Computed values

* Rb2CaBr4 (C2/m), (010) surface, 10.8 Å film: DFT-HSE06 specific surface energy 0.22 J/m2